Calculated properties

| Formula | Space group | Case | Theory | Phosphorus Bader net charge at a total defect charge of +2 [e] | Phosphorus Bader net charge at a total defect charge of +1 [e] | Phosphorus Bader net charge at a total defect charge of 0 [e] |
|---|---|---|---|---|---|---|
| GaAlSb2 | P-4m2 | P replacing Ga, an ordered alloy | r2SCAN+rVV10 | -0.53 | -0.42 | -0.33 |